DFT results

compound & symmetry & system & functional & remark & result \\
\hline
V/N co-substituted polar orthorhombic ZrO$_{2}$, V at 12.5% of the cation sublattice and N at 6.25% of the anion sublattice & - & σ = 0, single SQS configuration, Zr$_{28}$V$_{4}$O$_{60}$N$_{4}$ & HSE06 hybrid DFT & not checked against measurements; the polar phase is strongly distorted; a more distorted form of the stress-free polar phase is lower & average high-frequency dielectric constant ε$_{∞}$ 4.91 \\
TiCl$_{3}$(NH$_{3}$) + Cl channel of gas-phase TiCl$_{4}$(NH$_{3}$) dissociation & - & - & r2SCAN-D4//ωB97X-D3(BJ) & not checked against measurements & BDE at 0 K 3.64 eV \\
ScAl & Pm-3m & 0.2 at.% excess Sc & RPBE + dilute-defect thermodynamics & the same calculation in r2SCAN missed its lab check on diffusion in compounds; a lower path may exist & E$_{a}$ = E$_{f}$ + E$_{m}$ for diffusion by the Sc interstitial mechanism at 300 °C, effective value 4.32 eV \\
one Au atom on free-standing pristine graphene, at 4% biaxial tension & - & - & r2SCAN+rVV10 & this method missed its lab check & binding energy at the most stable site, relative to the free atom (positive = bound) 0.59 eV; energy at the penetration transition state, referenced to the free atom 8.55 eV; E$_{f}$ at the lowest-energy site (μ_Au = bulk Au) 3.22 eV; E$_{f}$ of the penetration transition state (μ_Au = bulk Au) 12.36 eV \\
Ru(0001) with 4.0 F per nm² on its terrace & - & etch step *RuF4 + *F → RuF5(g) (the Ru is an adatom, and takes F from the terrace), 1.01 nm² cell & RPBE//r2SCAN+rVV10 & not checked against measurements; the initial surface has a lower form & ΔE$_{r}$ for forming the adsorbed products, before they desorb 0.16 eV; reaction energy to the adsorbed product in its most stable configuration found 0.06 eV \\
otherwise H-covered Si(111) & - & band of the symmetric P-H stretch of PH2 bonded to Si (one mode per cell) at the reacting site after the step PH3(g) → PH2* + H* (at two neighbouring top atoms (bare Si and bare Si)), 1.2 nm² cell & r2SCAN+rVV10 & the product may have lower forms & harmonic frequency 2363 cm⁻¹; anharmonic frequency (Morse estimate) 2273 cm⁻¹; harmonic vibrational frequency upon H-to-D isotopic substitution 1694 cm⁻¹ \\
thermal ALD of Ir on Ir(211) from Ir(CH2CHCH2)3, then O3, then H2 & - & doses: 10 Pa for 2 s then 100 Pa for 10 s then 100 Pa for 10 s, with 5 s purges & a mean-field microkinetic model on r2SCAN+rVV10//rev-vdW-DF2 (worse than guessing on published processes) & this model missed its lab check; every site acts as a step edge in the model; the precursor already loosens a ligand as it lands; the model has no sink for the precursor's carbon, so any that stays limits growth; near this end, growth that counts as self-limited may still rise with the dose & minimum temperature of the ALD window, scanned from 50 to 400 °C 350 °C \\
adsorbed Zn(C$_{2}$H$_{5}$)(acac) on the molybdenum (110) surface & - & acac: acetylacetonate & detailed balance with unit sticking on r2SCAN+rVV10//rev-vdW-DF2 & the same calculation in rev-vdW-DF2 missed its lab check on binding energies; some starts fell apart, so it may be short-lived & log10(k$_{des}$/s⁻¹) at 200 °C -22.8; log10(k$_{des}$/s⁻¹) at 300 °C -15.4; log10(k$_{des}$/s⁻¹) at 400 °C -10.2 \\
single copper adatom on suspended monolayer ZrS$_{2}$ (1T polytype) without defects & - & - & r2SCAN+rVV10 & not checked against measurements; may not be converged & permeation barrier across the sheet, referenced to the landing site 2.60 eV \\
amorphous HfO$_{2}$ surface with an OH density of 6.7 nm⁻² & - & reaction HCOOH → O2CH* + H* (by O-H scission), in-plane cell area 1.19 nm² & rev-vdW-DF2//r2SCAN+rVV10 & r2SCAN+rVV10 missed its lab check on barriers; one patch of a glass that a learned potential made; the saddle may be that of another motion & barrier height measured from the adsorbed state 0.33 eV; saddle-point energy relative to the isolated reactants -0.74 eV \\
wurtzite AlN with La on 16.7% of the cation sites & - & stress-free, one quasi-random Al40La8N48 cell, single domain & HSE06 hybrid DFT & not checked against measurements & second-order elastic constant C11 289 GPa; second-order elastic constant C12 131 GPa; second-order elastic constant C13 105 GPa; second-order elastic constant C33 306 GPa; second-order elastic constant C44 81 GPa \\
gas-phase dissociative ionization e⁻ + Me-amd → CH3NCNCH3⁺ + CH3 + 2 e⁻ & - & parent molecule: the neutral radical of the N,N'-dimethylacetamidinato ligand & PBE0-D3(BJ)//ωB97X-D3(BJ) & not checked against measurements & E$_{th}$ (thermochemical, 0 K) 9.74 eV \\